DFT results

A tellurium self-interstitial in ordered Mg0.5Zn0.5Te in I-42d was studied in HSE06, where its charge-state transition level (0/+2) referenced to the VBM equals 0.28 eV, its charge-state transition level (0/+2) under the CBM equals 2.51 eV, its charge-state transition level (-1/0) referenced to the VBM equals 2.58 eV, its charge-state transition level (-1/0) under the CBM equals 0.21 eV, its charge-state transition level (-2/-1) referenced to the VBM equals 2.61 eV and its charge-state transition level (-2/-1) under the CBM equals 0.18 eV. The (11-20) surface of NaBe4SbO7 in P63mc (ending in half a plane of Be2O4 over NaBe2SbO3) was studied in r2SCAN, where its outward shift δz of outer O atoms with respect to mid-slab equals -0.05 Å and its outward shift δz of outer Be atoms with respect to mid-slab equals -0.17 Å. ordered Ag2Te0.5Se2.5 in I4/m was studied in r2SCAN, where its d_NN(Ag–Se) equals 2.73 Å and its d_NN(Te–Se) equals 2.78 Å. the cubic MgO2 (2 1 0) surface (terminated by O over Mg, from the bulk band edges) was studied in HSE06, where its ionization energy equals 7.15 eV. Within HSE06, a carbon substitutional on oxygen in BaV8O21 in P-1 (Wyckoff 2i, at 0.32 0.69 0.74 in direct coordinates) is found to have a charge-state transition level (+3/+4) referenced to the VBM of 1.64 eV and a charge-state transition level (+3/+4) under the CBM of 0.78 eV. the SrAl2S4 (0 1 0) surface in Fddd (terminated by S over 2 Sr, from the bulk band edges) was studied in r2SCAN, where its conduction band minimum below the vacuum level equals 1.37 eV. A nickel substitutional on magnesium in ordered Mg0.75Cd0.25Te in P-43m was studied in r2SCAN+rVV10 with HSE06 band edges, where its ZPL energy for hole capture by the -1 charge state equals 1.82 eV, its Franck-Condon shift d_FC for capture of a hole by a center of charge -1 equals 0.20 eV, its mean phonon energy E_ph for capture of a hole by the -1 charge state equals 22 meV, its lower bound on the HR factor for hole capture at charge -1 equals 9.1, its classical barrier ΔE_b for non-radiative hole capture in the -1 charge state equals 3.27 eV and its free-to-bound emission peak (radiative hole capture, initial q = -1) equals 1.62 eV. Within HSE06, a cadmium-site vacancy in CdZn2S3 in Cc is found to have a charge-state transition level (0/+2) referenced to the VBM of 0.57 eV, a charge-state transition level (0/+2) under the CBM of 2.25 eV, a charge-state transition level (-2/0) referenced to the VBM of 1.03 eV and a charge-state transition level (-2/0) under the CBM of 1.79 eV. the tetragonal Rh2CoSb (1 0 1) surface (terminated by Rh over Co) was studied in r2SCAN, where its work function equals 4.56 eV. Within r2SCAN, the Pr5Ni6In11 (0 1 0) surface in Cmmm (terminated by Ni over PrIn5) is found to have a work function of 3.89 eV. A gallium substitutional on zirconium next to a magnesium substitutional on zirconium in m-ZrO2 was studied in HSE06 (remark: the host may rearrange around Ga_Zr–Mg_Zr(0); the host may rearrange around Ga_Zr(+2); the host may rearrange around Mg_Zr(+2)), where its binding energy E_b (positive means attraction) for Fermi level at the host's own trapped hole's level equals 0.11 eV. Ga on Zn's site in Zn2GaPN4 in I-4 (site 2a at 0 0 0) was studied in r2SCAN with HSE06 band edges, where its charge-state transition level (0/+1) referenced to the VBM equals 3.84 eV and its charge-state transition level (0/+1) under the CBM equals 0.04 eV. the Y2NS (10-11) surface in R-3m (terminated by a half-occupied layer of N over Y) was studied in r2SCAN, where its outward shift δz of outer N atoms with respect to mid-slab equals -0.51 Å. Sn vacancy in SnGeO4 in I41md was studied in r2SCAN with HSE06 band edges, where its ZPL energy for electron capture by the +1 charge state equals 1.69 eV, its structural relaxation energy after a defect of charge +1 captures an electron equals 0.69 eV, its average phonon energy for electron capture in charge state +1 equals 73 meV, its Huang–Rhys factor S (lower bound, electron capture, q = +1) equals 9.4, its classical electron capture barrier for charge state +1 equals 0.36 eV and its E_em (radiative e⁻ capture, initial charge +1) equals 1.00 eV. the CaNi2P2 (0 0 1) surface in I4/mmm (terminated by a half-occupied layer of Ca over P) was studied in r2SCAN, where its scalar surface stress ½ Tr f (positive if tensile) equals 1.6 N/m. Within r2SCAN with HSE06 band edges, a hydrogen self-interstitial in KNa2O(OH) in I4mm (under the most favorable growth conditions for the defect) (remark: further charges may be stable) is found to have an energy of formation for net charge +1 with the electron chemical potential at the VBM of -1.77 eV and an energy of formation for net charge -1 with the electron chemical potential at the VBM of 4.51 eV. Within r2SCAN, the dilute limit of La doping in NbMn2 in P6_3/mmc (remark: it replaces Nb) is found to have a heat of solution ΔH_sol at the solubility limit of 1.86 eV and a volume difference relative to the pure host of 16.6 Å³ per solute atom. the PtSe (01-111) surface in R-3m (terminated by Se (out of PtSe) over PtSe, PtSe, Pt (out of PtSe) and PtSe) was studied in r2SCAN+rVV10, where its work function equals 5.32 eV. A random substitutional alloy of Ta0.767Fe0.233B in Cmcm was studied in r2SCAN, where its formation enthalpy equals -0.64 eV per atom. Within r2SCAN, the YMgAu4 (2 0 -1) surface in C2/m (terminated by MgAu2 over YAu2) is found to have a work function of 4.23 eV. Within r2SCAN, a neutral magnesium-site vacancy in Mg4Pt15Sb in P4/mmm (Wyckoff site 2g, x = 0, y = 0, z = 0.4, magnesium-rich environment) is found to have an unrelaxed E_form of 3.42 eV and a total moment difference (final − initial) of 0.0 Bohr magnetons. A random substitutional alloy of ScGa0.267Ge0.733 in Cmcm was studied in r2SCAN, where its average Sc–Ge nearest-neighbor distance equals 2.87 Å, its average Sc–Ga nearest-neighbor distance equals 2.88 Å, its average Ge–Ge nearest-neighbor distance equals 2.61 Å, its average Ge–Ga nearest-neighbor distance equals 2.55 Å and its average Ga–Ga nearest-neighbor distance equals 2.52 Å. An yttrium substitutional on hafnium next to a hydrogen interstitial defect in HfO2 in Pca2_1 was studied in HSE06, where its metastable charge-state transition level (-1/0) referenced to the VBM equals 5.69 eV, its metastable charge-state transition level (-1/0) under the CBM equals 0.39 eV, its metastable charge-state transition level (-2/-1) referenced to the VBM equals 2.46 eV and its metastable charge-state transition level (-2/-1) under the CBM equals 3.62 eV. Within HSE06, a vacancy of Ge next to a vacancy of Ge in zinc-blende SiGe in F-43m (an ordered alloy) (remark: v_Ge–v_Ge(-2) can rearrange into a lower defect; a lower state of v_Ge–v_Ge(-2) may be missing; v_Ge(-3) can rearrange into a lower defect) is found to have a binding energy E_b (positive means attraction) for n-type limit, E_F = E_c of 0.96 eV. The (120) surface of Fe2Co13 in P-1 (ending in Fe2Co13 over Fe2Co13) was studied in r2SCAN, where its E_surf equals 2.43 J/m2. A dilute Bi solute in rhombohedral Sb in R-3m was studied in r2SCAN+rVV10 (remark: it replaces Sb), where its dissolution energy from the elemental solute equals 0.03 eV, its heat of solution ΔH_sol at the solubility limit equals 0.06 eV and its volume difference relative to the pure host equals 1.4 Å³ per solute atom. Within r2SCAN with HSE06 band edges, a magnesium-site vacancy in Mg2Ti3O8 in P6_3mc (2b position, (x, y, z) = (1/3, 2/3, 0), growth chemical potentials giving the defect its lowest E_form) is found to have a midgap formation energy of 1.98 eV. A random substitutional alloy of Cu1.5Ag1.5PS4 in Pmn2_1 was studied in r2SCAN, where its V/N equals 19.2 Å3/atom. A gallium substitutional on magnesium in MgO was studied in DD-RSH-CAM (remark: further charges may be stable), where its charge-state transition level (-1/+1) referenced to the VBM equals 7.25 eV and its charge-state transition level (-1/+1) under the CBM equals 1.32 eV. A copper-on-calcium antisite defect in CaCuAs in P6_3/mmc was studied in r2SCAN with HSE06 band edges, where its charge-state transition level (-1/0) referenced to the VBM equals 0.01 eV and its charge-state transition level (-1/0) under the CBM equals 0.51 eV. An aluminum substitutional on hafnium next to a tungsten substitutional on hafnium in ordered Hf0.5Zr0.5O2 in Pc (ordered alloy phase) was studied in HSE06 (remark: some electrons of Al_Hf–W_Hf(-5) may be the host's own; Al_Hf–W_Hf(-5) may not be converged), where its defect magnetic moment μ in the q = -5 state equals 0 Bohr magnetons. A neutral Ge vacancy in Nd2GeO5 in P21/c (Ge-rich) was studied in r2SCAN, where its change in total magnetization ΔM (4f moments not counted) equals 0.0 Bohr magnetons.